DFT results

1. α-Al₂O₃, palladium substituting for aluminum, net spin 1 μB at charge -2 and 0 μB at charge -3: HISS (remark: such values missed their lab check) relaxation energy (charge -2, from the geometry of charge -3) 1.58 eV, Huang Rhys factor (charge -2, from the geometry of charge -3) 62, effective phonon energy (charge -2, along the -2/-3 configuration coordinate) 20 meV, relaxation energy (charge -3, from the geometry of charge -2) 1.79 eV, Huang Rhys factor (charge -3, from the geometry of charge -2) 77, effective phonon energy (charge -3, along the -2/-3 configuration coordinate) 19 meV
2. zinc-blende InP (F-43m), Si on P's site, net spin 1 μB at charge 0 and 0 μB at charge -1: HISS (remark: from an extrapolated curve; such values missed their lab check) relaxation energy (charge 0, from the geometry of charge -1) 0.18 eV, Huang Rhys factor (charge 0, from the geometry of charge -1) 11
3. bixbyite In₂O₃, iron substituting for indium, on the In site with 6 O neighbours at a mean 2.19 Å, net spin 4 μB at charge +1 and 5 μB at charge 0: hybrid DFT (HSE06) (remark: such values missed their lab check) relaxation energy (charge +1, from the geometry of charge 0) 0.79 eV, Huang Rhys factor (charge +1, from the geometry of charge 0) 19, effective phonon energy (charge +1, along the +1/0 configuration coordinate) 35 meV, relaxation energy (charge 0, from the geometry of charge +1) 1.08 eV, Huang Rhys factor (charge 0, from the geometry of charge +1) 27, effective phonon energy (charge 0, along the +1/0 configuration coordinate) 37 meV
4. 4H-SiC, boron interstitial, net spin 1 μB at charge +2 and 0 μB at charge +1: DD-r2SCAN (remark: such values missed their lab check) relaxation energy (charge +2, from the geometry of charge +1) 0.64 eV, Huang Rhys factor (charge +2, from the geometry of charge +1) 9.7, effective phonon energy (charge +2, along the +2/+1 configuration coordinate) 62 meV, relaxation energy (charge +1, from the geometry of charge +2) 0.52 eV, Huang Rhys factor (charge +1, from the geometry of charge +2) 7.1, effective phonon energy (charge +1, along the +2/+1 configuration coordinate) 67 meV
5. α-quartz SiO2 (P3221), As on Si's site next to a vacancy of O, net spin 0 μB at charge +1 and 1 μB at charge 0, in a metastable form at charge 0: hybrid DFT (HSE06) (remark: from an extrapolated curve; such values missed their lab check) relaxation energy (charge 0, from the geometry of charge +1) 3.41 eV
6. zinc-blende SiGe (F4̄3m, no. 216), cobalt substituting for silicon, an ordered alloy, net spin 1 μB at charge 0 and 2 μB at charge -1: DD-r2SCAN (remark: may be a broken-symmetry spin state; such values missed their lab check) relaxation energy (charge 0, from the geometry of charge -1) 0.06 eV, Huang Rhys factor (charge 0, from the geometry of charge -1) 4.3, effective phonon energy (charge 0, along the 0/-1 configuration coordinate) 13 meV, relaxation energy (charge -1, from the geometry of charge 0) 0.08 eV, Huang Rhys factor (charge -1, from the geometry of charge 0) 5.5, effective phonon energy (charge -1, along the 0/-1 configuration coordinate) 14 meV
7. Si, substitutional titanium atom, net spin 0 μB at charge 0 and 1 μB at charge -1: hybrid DFT (HSE06) (remark: such values missed their lab check) relaxation energy (charge 0, from the geometry of charge -1) 0.03 eV, Huang Rhys factor (charge 0, from the geometry of charge -1) 1.2, effective phonon energy (charge 0, along the 0/-1 configuration coordinate) 26 meV, relaxation energy (charge -1, from the geometry of charge 0) 0.03 eV, Huang Rhys factor (charge -1, from the geometry of charge 0) 1.2, effective phonon energy (charge -1, along the 0/-1 configuration coordinate) 26 meV
8. baddeleyite-type HfO₂, nitrogen interstitial, net spin 0 μB at charge -1 and 1 μB at charge -2: HISS (remark: a lower electronic state was found; one charge is never the lowest (negative U); such values missed their lab check) relaxation energy (charge -1, from the geometry of charge -2) 3.36 eV